compound  case  theory  remark  result
film of SiO2 on (001) Si0.75Ge0.25 fully strained to Si  O atom (bonded to 2 Si at 1.63 to 1.64 Å with an angle of 132°; 2.5 Å from the defect's centre; 2.8 Å into the amorphous SiO2 from the interface) at an O vacancy (charge 0; 2.7 Å into the amorphous SiO2 from the interface) in a stack  HSE06 ΔSCF  atoms' shifts narrowly missed their lab check; one small model of the interface; the alloy is an ordered stand-in  core-level O 1s binding-energy shift (relative to the mean line inside the amorphous SiO2 without the defect) -0.48 eV
amorphous In-Ga-Zn oxide (In:Ga:Zn = 2:1:1)  O atom (of a hydroxyl; neighbours Zn at 1.94 Å (which has 4 O), Zn at 2.10 Å (5 O), In at 2.21 Å (5 O); H at 1.060 Å; 1.06 Å from the defect) at interstitial H (charge -1; as a hydroxyl; nearest metals Zn at 2.1 Å, Zn at 2.3 Å, Ga at 2.3 Å, In at 2.7 Å and In at 3.0 Å)  HSE06 ΔSCF on r2SCAN geometries  a learned potential made the glass; it may ionize in a larger cell; metals trap two of the electrons, and in HSE06 such forms are almost never as stable as charge +1; without the cell's charged background, about 0.2 eV higher per unit of positive charge  core-level O 1s binding-energy shift (relative to its element's mean in the defect-free film) 0.00 eV
amorphous 2:1:2 indium-gallium-zinc oxide  O atom (neighbours Ga at 1.84 Å (which has 4 O), Ga at 1.90 Å (3 O), In at 2.10 Å (5 O); 2.87 Å from the defect) at an O vacancy holding one H (charge -1; as H on metal; the missing O was bonded to 2 Ga and 1 Zn; nearest metals Zn at 1.7 Å, Ga at 1.8 Å, Ga at 2.6 Å, Zn at 2.9 Å and In at 3.2 Å)  HSE06 ΔSCF on r2SCAN geometries  not checked against measurements; a learned potential made the glass; it may ionize in a larger cell; metals trap two of the electrons, and in HSE06 such forms are almost never as stable as charge +1; includes a lasting rearrangement of the glass; without the cell's charged background, about 0.2 eV higher per unit of positive charge  core-level O 1s binding-energy shift (relative to its element's mean in the defect-free film) 0.13 eV
α-cristobalite SiO2(101) with 2.4 OSiMe3 and 2.4 OH per nm²  O atom (in C3H6O2; bonded to C, and to Si of the surface) of reacted EtCOOH (turned into C4H9O2 (with CH3 from the slab, on Si)), coverage 0.61 per nm²  r2SCAN ΔSCF on r2SCAN+rVV10 geometries  not checked against measurements; one of several forms of this termination; other products may be lower  core-level O 1s binding-energy shift (relative to O bonded to C in gaseous EtCOOH) -1.68 eV; initial-state part of the O 1s shift (relative to O bonded to C in gaseous EtCOOH) -0.45 eV; final-state (screening) part of the O 1s shift (relative to O bonded to C in gaseous EtCOOH) -1.23 eV
a-SiO2/β-Ga2O3(010)  mean line of the regular O atoms inside the amorphous SiO2 in a stack  PBEsol ΔSCF on HSE06 geometries  one small model of the interface; includes this model's interface dipole  core-level O 1s binding-energy shift (relative to the mean line inside the β-Ga2O3) 1.00 eV
monoclinic HfO2  C_O-H_i, charge -1, on the O site with 4 Hf at 2.14 to 2.25 Å, atom: O with 4 Hf at 2.12 to 2.33 Å and 1 C at 2.65 Å, 2.6 Å from the defect  r2SCAN ΔSCF  such values missed their lab check  core-level O 1s binding-energy shift (relative to the same site in the perfect crystal) -0.46 eV; core-level O 1s binding-energy shift (relative to the mean over O's sites in the perfect crystal) -0.22 eV; initial-state part of the O 1s shift (relative to the same site in the perfect crystal) -0.38 eV; final-state (screening) part of the O 1s shift (relative to the same site in the perfect crystal) -0.08 eV
amorphous Al2O3/amorphous InGaZnO4 heterostructure  O atom (bonded to 1 Ga at 1.87 Å, 2 Zn at 2.04 to 2.17 Å and 1 In at 2.17 Å; 3.5 Å from the defect's centre; 4.1 Å into the amorphous InGaZnO4 from the interface) at interstitial H (charge +1; 4.7 Å into the amorphous InGaZnO4 from the interface) in a stack  PBEsol ΔSCF on HSE06 geometries  atoms' shifts narrowly missed their lab check; one small model of the interface; includes a wider rearrangement of the stack; not converged with the cell's size  core-level O 1s binding-energy shift (relative to the mean line inside the amorphous InGaZnO4 without the defect) 0.97 eV; initial-state part of the O 1s shift (relative to the mean line inside the amorphous InGaZnO4 without the defect) 0.94 eV
monoclinic HfO2(010) between TiN(001) electrodes with 3.7 more O per nm²  O atom (bonded to 1 Ti at 1.82 Å and 1 Hf at 1.95 Å with an angle of 119°; 1.9 Å into the monoclinic HfO2(010) from the electrode's outer plane) in a stack  LAK ΔSCF on r2SCAN geometries  atoms' shifts narrowly missed their lab check; one small model of the interface; the shift's zero is unsure by a few tenths of an eV  core-level O 1s binding-energy shift (relative to the mean line 3 to 5.5 Å from the metal in the monoclinic HfO2(010)) -0.89 eV